First-principles data

Compound, Case, Method, Remark, Fermi level above the amorphous In3GaZn2O8 VBM at which charge states +3 and +2 have equal formation energy [eV]
near-interface N_O in an a-HfO2/a-In3GaZn2O8 stack, "at a depth of 0.5 Å in amorphous HfO2 from interface 1, with 2 Hf, 1 In and 1 Zn nearest neighbors", r2SCAN, one site in one model; one charge is only metastable; includes a wider rearrangement of the stack; not converged with the cell's size; the same calculation in HSE06 missed its lab check, -0.16